With r²SCAN+rVV10, we obtain for Hf0.5Zr0.5O2 in the tetragonal P42/nmc phase with 3.12% strontium and 3.12% tungsten substitution on the cation sublattice (stress-free, one quasi-random Hf15Zr15SrWO64 cell) a mean Bader charge of Sr of 1.59 e, a mean Bader charge of Hf of 2.74 e, a mean Bader charge of Zr of 2.70 e, a mean Bader charge of W of 3.08 e and a mean Bader charge of O of -1.35 e.